formula	space group	functional	heat of formation [eV/atom]
Sn2PtS6	C2/m	SevenNet-l3i5+D3(BJ) (machine-learned potential)	-0.50
monoclinic SrZrAs2O8	C2/m	SevenNet-l3i5+D3(BJ) (machine-learned potential)	-2.18